Computed values

compound & symmetry & case & theory & Bader charge on O for defect charge state q = 0 [e] & Bader charge on O for defect charge state q = -2 [e] \\
\hline
luzonite Ga$_{0.75}$Al$_{0.25}$As & No. 215 & O in an interstitial position, chemically ordered alloy & DFT-r2SCAN & -1.44 & -1.49 \\